Au4 Nb1 (#139) | PET-OMat-S (machine-learned potential) (remark: without LO-TO splitting) | highest-frequency Γ mode without LO–TO splitting 196 cm^-1
NaMgCuF6 (P312) | SevenNet-l3i5 (machine-learned potential) (remark: without LO-TO splitting) | highest-frequency Γ mode without LO–TO splitting 440 cm^-1
Ca2Ni2Ge (C2/c) | SevenNet-l3i5 (machine-learned potential) (remark: without LO-TO splitting) | highest-frequency Γ mode without LO–TO splitting 236 cm^-1
Al1 Au2 Ca2 (#15) | PET-OMat-S (machine-learned potential) (remark: without LO-TO splitting) | highest-frequency Γ mode without LO–TO splitting 283 cm^-1
C4 Hf2 Nb1 V1 (#12) | MACE-MPA-0 (machine-learned potential) (remark: without LO-TO splitting) | highest-frequency Γ mode without LO–TO splitting 690 cm^-1
ordered Ta₀.₅Nb₁.₅C (#31) | PET-MAD-S 1.6 (machine-learned potential) (remark: without LO-TO splitting) | highest-frequency Γ mode without LO–TO splitting 623 cm^-1
Fr1 Lu1 S2 (#194) | DFT-PBEsol (remark: without LO-TO splitting) | highest-frequency Γ mode without LO–TO splitting 281 cm^-1
Au1 Hf2 Pt1 (#11) | DFT-PBEsol (remark: without LO-TO splitting) | highest-frequency Γ mode without LO–TO splitting 160 cm^-1
Fe1 Mg4 Rh5 (#123) | MACE-MPA-0 (machine-learned potential) (remark: without LO-TO splitting) | highest-frequency Γ mode without LO–TO splitting 287 cm^-1
Se3 Sn3 Te1 (#11) | DFT-PBEsol (remark: without LO-TO splitting) | highest-frequency Γ mode without LO–TO splitting 194 cm^-1
Mg2 Rh2 Sr1 (#127) | PET-MAD-S 1.6 (machine-learned potential) (remark: without LO-TO splitting) | highest-frequency Γ mode without LO–TO splitting 279 cm^-1
KScTi2O6 (C2/c) | MACE-MPA-0 (machine-learned potential) (remark: without LO-TO splitting) | highest-frequency Γ mode without LO–TO splitting 851 cm^-1
LaTaN2O (Pbcm) | SevenNet-l3i5 (machine-learned potential) (remark: without LO-TO splitting) | highest-frequency Γ mode without LO–TO splitting 844 cm^-1
Au2 In1 Sb1 (#123) | DFT-PBEsol (remark: without LO-TO splitting) | highest-frequency Γ mode without LO–TO splitting 135 cm^-1
Li3 O4 Os1 (#12) | DFT-PBEsol (remark: not the ground state; without LO-TO splitting) | highest-frequency Γ mode without LO–TO splitting 721 cm^-1
Ca1 I1 Mg1 Sb1 (#166) | rVV10 (remark: without LO-TO splitting) | highest-frequency Γ mode without LO–TO splitting 248 cm^-1
Br6 Cd1 Cs1 Y1 (#149) | DFT-PBEsol (remark: without LO-TO splitting) | highest-frequency Γ mode without LO–TO splitting 203 cm^-1
Al3 Cu1 Ni2 Y3 (#189) | DFT-PBEsol (remark: without LO-TO splitting) | highest-frequency Γ mode without LO–TO splitting 296 cm^-1
Se8 Sn3 Zr1 (#10) | rVV10 (remark: doubtful: it relaxed to a cell whose proportions differ from the given one's by over 8%; without LO-TO splitting) | highest-frequency Γ mode without LO–TO splitting 223 cm^-1
Sc2Zr2O7 (C2/m) | SevenNet-0 (machine-learned potential) (remark: without LO-TO splitting) | highest-frequency Γ mode without LO–TO splitting 844 cm^-1
Au5 Ca1 La4 (#123) | DFT-PBEsol (remark: without LO-TO splitting) | highest-frequency Γ mode without LO–TO splitting 179 cm^-1
MgFe4Rh5 (P4/mmm) | DFT-PBEsol (remark: without LO-TO splitting) | highest-frequency Γ mode without LO–TO splitting 315 cm^-1
MnAuO3 (P21/m) | DFT-PBEsol (remark: not the ground state; without LO-TO splitting) | highest-frequency Γ mode without LO–TO splitting 698 cm^-1
Au2 Ge1 Sb1 (#166) | SevenNet-0 (machine-learned potential) (remark: doubtful: it relaxed to a cell whose proportions differ from the given one's by over 8%; without LO-TO splitting) | highest-frequency Γ mode without LO–TO splitting 116 cm^-1